HISS + transition-state theory with a kT/h prefactor gives an O vacancy near the interface of amorphous HfO2 on amorphous InGa3Zn2O8 (1.0 Å into the amorphous HfO2 from interface 1, total charge +1, reaction: H in the O vacancy → the vacancy + H on a nearby anion) (remark: one path at one site in one model; the products have a lower arrangement; not checked against measurements) a log10(k$_{reverse}$ [s⁻¹]) at 125 °C, incl. ZPE of 5.6 and a log10(k$_{reverse}$ [s⁻¹]) at 400 °C, incl. ZPE of 8.8.
HSE06 + transition-state theory with a kT/h prefactor gives an Si2N• center near the Si$_2$N$_2$O/Si(001) interface (0.9 Å into the amorphous Si2N2O from interface 1, total charge +1, reaction: N-H + H in a bond of the channel → bare N + H2) (remark: one path at one site in one model; the atom ends bonded to another, not bare; a route with other bond changes is lower; an end point may not be fully relaxed; more than one step, with one saddle converged; not checked against measurements) a log10(k$_{reverse}$ [s⁻¹]) at 125 °C, incl. ZPE of -0.7 and a log10(k$_{reverse}$ [s⁻¹]) at 400 °C, incl. ZPE of 5.1.
HSE06 + transition-state theory with a kT/h prefactor gives a •Si≡SiO2 dangling-bond center close to the interface between SiO$_2$ and (110)-oriented Si$_{0.75}$Ge$_{0.25}$ biaxially strained to Si (1.4 Å into the amorphous SiO2 from interface 1, total charge +1, reaction: Si-H → bare Si + H in a nearby bond) (remark: one path at one site in one model; this method missed its lab check) a log10(k$_{reverse}$ [s⁻¹]) at 125 °C, incl. ZPE of 7.7 and a log10(k$_{reverse}$ [s⁻¹]) at 400 °C, incl. ZPE of 10.1.
HISS + transition-state theory with a kT/h prefactor predicts that V_O near the Si$_4$O$_5$N$_2$/Si(001) interface (4.7 Å into the amorphous Si4O5N2 from interface 1, total charge +1, reaction: among the atoms of Si-H-Si, a step that breaks Si-H and forms N-H) (remark: one path at one site in one model; a more direct path may be much lower; the products have a lower arrangement; not checked against measurements) has a log10(k$_{reverse}$ [s⁻¹]) at 125 °C, incl. ZPE of -0.1 and a log10(k$_{reverse}$ [s⁻¹]) at 400 °C, incl. ZPE of 5.5.
HISS + transition-state theory with a kT/h prefactor predicts that an O vacancy in the interface region of SiO$_2$ on Si(001), model 2 (5.0 Å into the amorphous SiO2 from interface 1, total charge +1, reaction: Si-H-Si → Si-Si + H on a nearby anion) (remark: one path at one site in one model; the products have a lower arrangement; not checked against measurements) has a log10(k$_{reverse}$ [s⁻¹]) at 125 °C, incl. ZPE of -2.4 and a log10(k$_{reverse}$ [s⁻¹]) at 400 °C, incl. ZPE of 4.1.
r2SCAN+rVV10 + transition-state theory with a kT/h prefactor gives a Si dangling bond (backed by two Si and one O) near the interface of HfO2/SiO2 on Si(001) (0.5 Å into the Si from interface 4, the lower (001) face of Si against SiO2, total charge 0, reaction: Si-H + H2S → Si-SH + H2) (remark: one path at one site in one model; the products have a lower arrangement; not checked against measurements) a log10(k$_{reverse}$ [s⁻¹]) at 125 °C, incl. ZPE of 0.6 and a log10(k$_{reverse}$ [s⁻¹]) at 400 °C, incl. ZPE of 5.9.
HSE06 + transition-state theory with a kT/h prefactor predicts that an O-vacancy center near the dielectric/semiconductor interface of HfO$_2$/SiO$_2$/s-Si$_{0.75}$Ge$_{0.25}$(001) (strained to Si) (2.6 Å into the amorphous SiO2 from interface 1, the upper (001) face of Si0.75Ge0.25 against SiO2, total charge 0, reaction: among the atoms of Si-Si + H2, a step that breaks H-H and forms Hf-O, Si-H and Si-H) (remark: one path at one site in one model; a more direct path may be much lower; not checked against measurements) has a log10(k$_{reverse}$ [s⁻¹]) at 125 °C, incl. ZPE of -35.6 and a log10(k$_{reverse}$ [s⁻¹]) at 400 °C, incl. ZPE of -15.6.
r2SCAN + transition-state theory with a kT/h prefactor gives O-vacancy defect near the interface of an amorphous HfO$_2$ film on amorphous InGaZnO$_4$ (0.5 Å into the amorphous InGaZnO4 from interface 2, total charge +1, reaction: H in the O vacancy → the vacancy + H on a nearby anion) (remark: one path at one site in one model; the products have a lower arrangement; not checked against measurements) a log10(k$_{reverse}$ [s⁻¹]) at 125 °C, incl. ZPE of 10.0 and a log10(k$_{reverse}$ [s⁻¹]) at 400 °C, incl. ZPE of 11.4.
HSE06 + transition-state theory with a kT/h prefactor gives a C_3≡Si• defect near the interface of SiO$_2$ on the polar faces of 4H-SiC (0.8 Å into the 4H-SiC from interface 1, the Si face, (0001), of 4H-SiC against SiO2, total charge -1, reaction: Si-H → H in one of that atom's back bonds) (remark: one path at one site in one model; the bonds that change differ from those named; this method missed its lab check) a log10(k$_{reverse}$ [s⁻¹]) at 125 °C, incl. ZPE of 9.1 and a log10(k$_{reverse}$ [s⁻¹]) at 400 °C, incl. ZPE of 10.9.
HSE06 + transition-state theory with a kT/h prefactor gives O-vacancy defect near the interface of an amorphous Al$_2$O$_3$ film on amorphous In$_3$GaZn$_2$O$_8$ (6.6 Å into the amorphous In3GaZn2O8 from interface 2, total charge 0, reaction: the O vacancy + H2 → 2 H on its cations) (remark: one path at one site in one model; the H2 is bound to the site; an end point may not be fully relaxed; may include a change elsewhere in the stack; more than one step, with one saddle converged; not checked against measurements) a log10(k$_{reverse}$ [s⁻¹]) at 125 °C, incl. ZPE of -0.9 and a log10(k$_{reverse}$ [s⁻¹]) at 400 °C, incl. ZPE of 5.0.
LC-ωPBE + transition-state theory with a kT/h prefactor predicts that a Si3≡Si• dangling bond near the Al$_2$O$_3$/Si(001) interface (0.9 Å into the Si from interface 1, the upper (001) face of Si against Al2O3, total charge 0, reaction: Si• + HF → Si-F + H) (remark: one path at one site in one model; the released atom ends up bonded, not free; more than one step, with one saddle converged; not checked against measurements) has a log10(k$_{reverse}$ [s⁻¹]) at 125 °C, incl. ZPE of 5.9 and a log10(k$_{reverse}$ [s⁻¹]) at 400 °C, incl. ZPE of 9.0.
HSE06 + transition-state theory with a kT/h prefactor gives O-vacancy defect near the interface of an amorphous HfO$_2$ film on amorphous In$_2$O$_3$ (2.4 Å into the amorphous In2O3 from interface 1, total charge +2, reaction: H in the O vacancy + H on a nearby anion → the vacancy + H2) (remark: one path at one site in one model; an end point may not be fully relaxed; may include a change elsewhere in the stack; not checked against measurements) a log10(k$_{reverse}$ [s⁻¹]) at 125 °C, incl. ZPE of 9.6 and a log10(k$_{reverse}$ [s⁻¹]) at 400 °C, incl. ZPE of 11.2.
HISS + transition-state theory with a kT/h prefactor predicts that O-vacancy defect near the interface of an amorphous Al$_2$O$_3$ film on amorphous InGaZnO$_4$ (0.4 Å into the amorphous Al2O3 from interface 2, total charge 0, reaction: the O vacancy + H2 → 2 H on its cations) (remark: one path at one site in one model; the H2 is bound to the site; not checked against measurements) has a log10(k$_{reverse}$ [s⁻¹]) at 125 °C, incl. ZPE of -0.2 and a log10(k$_{reverse}$ [s⁻¹]) at 400 °C, incl. ZPE of 5.4.
HSE06 + transition-state theory with a kT/h prefactor predicts that near-interfacial V_O in model 2 of an amorphous SiO$_2$/InGaZnO$_4$ bilayer, both layers amorphous (5.4 Å into the amorphous SiO2 from interface 1, total charge +1, reaction: Si-H-Si → Si-Si + H on a nearby anion) (remark: one path at one site in one model; the products have a lower arrangement; not checked against measurements) has a log10(k$_{reverse}$ [s⁻¹]) at 125 °C, incl. ZPE of -7.5 and a log10(k$_{reverse}$ [s⁻¹]) at 400 °C, incl. ZPE of 1.0.
r2SCAN+rVV10 + transition-state theory with a kT/h prefactor predicts that an O vacancy near the interface of amorphous HfO2 on amorphous Al2O3 (0.9 Å into the amorphous Al2O3 from interface 1, total charge 0, reaction: the O vacancy + H2 → 2 H on its cations) (remark: one path at one site in one model; the products have a lower arrangement; not checked against measurements) has a log10(k$_{reverse}$ [s⁻¹]) at 125 °C, incl. ZPE of -1.7 and a log10(k$_{reverse}$ [s⁻¹]) at 400 °C, incl. ZPE of 4.5.
r2SCAN + transition-state theory with a kT/h prefactor gives a regular Si-Si bond near the interface of SiO2 on Si0.5Ge0.5(001) strained to Si (1.6 Å into the Si0.5Ge0.5 from interface 1, total charge 0, reaction: Si-Si + H2 → Si-H + H-Si) (remark: one path at one site in one model; not checked against measurements) a log10(k$_{reverse}$ [s⁻¹]) at 125 °C, incl. ZPE of -5.5 and a log10(k$_{reverse}$ [s⁻¹]) at 400 °C, incl. ZPE of 2.3.
RPBE + transition-state theory with a kT/h prefactor gives a threefold-coordinated Ga with a dangling bond, bonded to two As and one O, near the interface of Al$_2$O$_3$ on the Ga-terminated GaAs(001) surface (0.5 Å into the GaAs from interface 2, the lower cation-terminated (001) face of GaAs against Al2O3, total charge 0, reaction: Ga• + NH3 → Ga-NH2 + H) (remark: one path at one site in one model; the released atom ends up bonded, not free; not checked against measurements) a log10(k$_{reverse}$ [s⁻¹]) at 125 °C, incl. ZPE of 9.9 and a log10(k$_{reverse}$ [s⁻¹]) at 400 °C, incl. ZPE of 11.4.
HISS + transition-state theory with a kT/h prefactor predicts that non-defect O atom near the interface of a-InGa$_3$Zn$_2$O$_8$ with an a-Al$_2$O$_3$ overlayer (0.4 Å into the amorphous Al2O3 from interface 2, total charge +1, reaction: O-H → H on another O, sought towards the channel's middle) (remark: one path at one site in one model; not checked against measurements) has a log10(k$_{reverse}$ [s⁻¹]) at 125 °C, incl. ZPE of 2.0 and a log10(k$_{reverse}$ [s⁻¹]) at 400 °C, incl. ZPE of 6.7.
r2SCAN + transition-state theory with a kT/h prefactor predicts that O-vacancy defect near the interface of an amorphous HfO$_2$ film on amorphous InGaZn$_4$O$_7$ (6.6 Å into the amorphous InGaZn4O7 from interface 2, total charge +1, reaction: H in the O vacancy → the vacancy + H on a nearby anion) (remark: one path at one site in one model; an end point may not be fully relaxed; the products have a lower arrangement; not checked against measurements) has a log10(k$_{reverse}$ [s⁻¹]) at 125 °C, incl. ZPE of 3.8 and a log10(k$_{reverse}$ [s⁻¹]) at 400 °C, incl. ZPE of 7.7.
HISS + transition-state theory with a kT/h prefactor predicts that a Ge dangling bond bonded to two Si atoms and one Ge atom near the interface between SiO$_2$ and fully relaxed Si$_{0.25}$Ge$_{0.75}$(001) (1.4 Å into the Si0.25Ge0.75 from interface 1, total charge +1, reaction: Ge-H + H on an anion → bare Ge + H2) (remark: one path at one site in one model; the same calculation in HSE06 missed its lab check) has a log10(k$_{reverse}$ [s⁻¹]) at 125 °C, incl. ZPE of 7.5 and a log10(k$_{reverse}$ [s⁻¹]) at 400 °C, incl. ZPE of 9.9.
RPBE + transition-state theory with a kT/h prefactor predicts that an As3≡Ga• dangling bond near the HfO$_2$/GaAs(110) interface (1.0 Å into the GaAs from interface 1, the upper (110) face of GaAs against HfO2, total charge 0, reaction: Ga• + H2 → Ga-H + H) (remark: one path at one site in one model; the H2 is bound to the site; the released atom ends up bonded, not free; the products have a lower arrangement; not checked against measurements) has a log10(k$_{reverse}$ [s⁻¹]) at 125 °C, incl. ZPE of 9.2 and a log10(k$_{reverse}$ [s⁻¹]) at 400 °C, incl. ZPE of 11.0.
RPBE + transition-state theory with a kT/h prefactor predicts that a regular Al–O linkage near the interface of an amorphous Al$_2$O$_3$ film on a bixbyite In$_2$O$_3$(001) surface (2.0 Å into the amorphous Al2O3 from interface 2, total charge 0, reaction: Al-O + H2 → Al-H + H-O) (remark: one path at one site in one model; may include a change elsewhere in the stack; an end point may not be fully relaxed; not checked against measurements) has a log10(k$_{reverse}$ [s⁻¹]) at 125 °C, incl. ZPE of 8.2 and a log10(k$_{reverse}$ [s⁻¹]) at 400 °C, incl. ZPE of 10.3.
r2SCAN + transition-state theory with a kT/h prefactor gives O-vacancy defect near the interface of an amorphous La$_2$O$_3$ film on amorphous SiO$_2$ (0.5 Å into the amorphous La2O3 from interface 1, total charge 0, reaction: the O vacancy + H2 → 2 H on its cations) (remark: one path at one site in one model; not checked against measurements) a log10(k$_{reverse}$ [s⁻¹]) at 125 °C, incl. ZPE of 0.4 and a log10(k$_{reverse}$ [s⁻¹]) at 400 °C, incl. ZPE of 5.7.
r2SCAN + transition-state theory with a kT/h prefactor gives an O monovacancy near the interface of ZnO(11$\bar{2}$0) capped with amorphous Al$_2$O$_3$ (3.8 Å into the ZnO from interface 1, total charge +1, reaction: H in the O vacancy → the vacancy + H on a nearby anion) (remark: one path at one site in one model; the products have a lower arrangement; not checked against measurements) a log10(k$_{reverse}$ [s⁻¹]) at 125 °C, incl. ZPE of -0.1 and a log10(k$_{reverse}$ [s⁻¹]) at 400 °C, incl. ZPE of 5.5.
r2SCAN + transition-state theory with a kT/h prefactor predicts that a Ga dangling bond (backed by three N) near the interface of Si3N4 on the polar faces of GaN (0.6 Å into the GaN from interface 1, the Ga face, (0001), of GaN against Si3N4, total charge 0, reaction: Ga• + H2 → Ga-H + H) (remark: one path at one site in one model; a route with other bond changes is lower; the released atom ends up bonded, not free; an end point may not be fully relaxed; not checked against measurements) has a log10(k$_{reverse}$ [s⁻¹]) at 125 °C, incl. ZPE of 10.5 and a log10(k$_{reverse}$ [s⁻¹]) at 400 °C, incl. ZPE of 11.7.
r2SCAN + transition-state theory with a kT/h prefactor gives non-defect O atom near the interface of a-InGaZn$_4$O$_7$ with an a-Al$_2$O$_3$ overlayer (2.2 Å into the amorphous InGaZn4O7 from interface 1, total charge +1, reaction: O-H → H on another O, sought towards the channel's middle) (remark: one path at one site in one model; not checked against measurements) a log10(k$_{reverse}$ [s⁻¹]) at 125 °C, incl. ZPE of 4.4 and a log10(k$_{reverse}$ [s⁻¹]) at 400 °C, incl. ZPE of 8.1.
RPBE + transition-state theory with a kT/h prefactor gives an As dangling bond with mixed Al/Ga/In back bonds (one of each) near the As-terminated In₀.₅Ga₀.₅As(001)/Al₂O₃ interface (1.1 Å into the In0.5Ga0.5As from interface 1, the upper As-terminated (001) face of In0.5Ga0.5As against Al2O3, total charge 0, reaction: among the atoms of As• + HF, a step that breaks F-H and forms As-H) (remark: one path at one site in one model; a more direct path may be much lower; not checked against measurements) a log10(k$_{reverse}$ [s⁻¹]) at 125 °C, incl. ZPE of 4.9 and a log10(k$_{reverse}$ [s⁻¹]) at 400 °C, incl. ZPE of 8.4.
HISS + transition-state theory with a kT/h prefactor gives a Ge3≡Ge• dangling bond near the GeO$_2$/Ge(001) interface (1.5 Å into the Ge from interface 2, total charge +1, reaction: Ge-H → bare Ge + H in a nearby bond) (remark: one path at one site in one model; more than one step, with one saddle converged; the products have a lower arrangement; a carrier stays in the bands, so the reacting atoms have another charge; not checked against measurements) a log10(k$_{reverse}$ [s⁻¹]) at 125 °C, incl. ZPE of 6.2 and a log10(k$_{reverse}$ [s⁻¹]) at 400 °C, incl. ZPE of 9.2.
r2SCAN+rVV10 + transition-state theory with a kT/h prefactor predicts that a N3≡Ga• dangling bond near the Al$_2$O$_3$/Al$_{0.25}$Ga$_{0.75}$N(0001) interface (0.9 Å into the Al0.25Ga0.75N from interface 1, the Ga face, (0001), of Al0.25Ga0.75N against Al2O3, total charge 0, reaction: Ga• + HCl → Ga-Cl + H) (remark: one path at one site in one model; the released atom ends up bonded, not free; not checked against measurements) has a log10(k$_{reverse}$ [s⁻¹]) at 125 °C, incl. ZPE of 4.1 and a log10(k$_{reverse}$ [s⁻¹]) at 400 °C, incl. ZPE of 7.9.
r2SCAN+rVV10 + transition-state theory with a kT/h prefactor gives an N DB with two Si back bonds and one Al back bond near the Si$_3$N$_4$/Al$_{0.25}$Ga$_{0.75}$N interfaces on the polar faces (1.2 Å into the amorphous Si3N4 from interface 1, the metal face, (0001), of Al0.25Ga0.75N against Si3N4, total charge 0, reaction: N• + H2 → N-H + H) (remark: one path at one site in one model; the released atom ends up bonded, not free; an end point may not be fully relaxed; not checked against measurements) a log10(k$_{reverse}$ [s⁻¹]) at 125 °C, incl. ZPE of 7.0 and a log10(k$_{reverse}$ [s⁻¹]) at 400 °C, incl. ZPE of 9.6.
r2SCAN + transition-state theory with a kT/h prefactor gives near-interfacial nitrogen vacancy in the Al$_2$O$_3$/GaN(0001) system (4.1 Å into the GaN from interface 1, the Ga face, (0001), of GaN against Al2O3, total charge +2, reaction: H in the N vacancy → the vacancy + H on a nearby anion) (remark: one path at one site in one model; the products have a lower arrangement; not checked against measurements) a log10(k$_{reverse}$ [s⁻¹]) at 125 °C, incl. ZPE of 3.3 and a log10(k$_{reverse}$ [s⁻¹]) at 400 °C, incl. ZPE of 7.5.
r2SCAN + transition-state theory with a kT/h prefactor predicts that a regular Al-O bond near the interface of amorphous Al2O3 on β-Ga2O3(-201) (1.7 Å into the amorphous Al2O3 from interface 1, total charge 0, reaction: among the atoms of Al-O + H2, a step that breaks Al-O and forms Al-H) (remark: one path at one site in one model; a more direct path may be much lower; an end point may not be fully relaxed; not checked against measurements) has a log10(k$_{reverse}$ [s⁻¹]) at 125 °C, incl. ZPE of 9.2 and a log10(k$_{reverse}$ [s⁻¹]) at 400 °C, incl. ZPE of 10.9.